Crystal & Method & Remark & Result \\
\hline
the Σ89 (994)[1-10] symmetric tilt grain boundary in bcc Mo & r2SCAN & this method missed its lab check & grain-boundary energy γGB 2.277 J/m²; interfacial excess volume per unit area 0.26 Å \\
the Σ5 (001) twist grain boundary in bcc Fe & r2SCAN & this method missed its lab check; r2SCAN probably overstates its magnetism & grain-boundary energy, γGB 1.221 J/m²; grain boundary excess volume per unit area 0.34 Å \\
(332)[1-10] symmetric tilt GB in C11b-structure WSi2 & r2SCAN & not checked against measurements & grain-boundary energy γGB 1.942 J/m²; interfacial excess volume per unit area 0.28 Å \\
asymmetric Σ3 [1-10] tilt boundary in NaCl-type MgO with (771) of one grain facing (113) of the other & PBEsol & not checked against measurements & grain-boundary energy, γGB 1.796 J/m² \\
the (21-34) twin boundary in WC-type WC & RPBE & not checked against measurements & grain-boundary energy, γGB 3.794 J/m² \\
asymmetric 61.9° grain boundary (1 -5 5)/(-7 -1 1) (Σ17) in L12 Zr3Al & RPBE & not checked against measurements; may depend on the cell's size & grain-boundary energy γGB 0.65 J/m² \\
Σ19 (331)[1-10] symmetric tilt grain boundary in bcc W & r2SCAN & this method missed its lab check & grain-boundary energy γGB 2.812 J/m²; interfacial excess volume per unit area 0.24 Å \\
the Σ7 (111) twist grain boundary in diamond-cubic Ge & PBEsol & not checked against measurements; may depend on the cell's size & grain-boundary energy, γGB 0.446 J/m² \\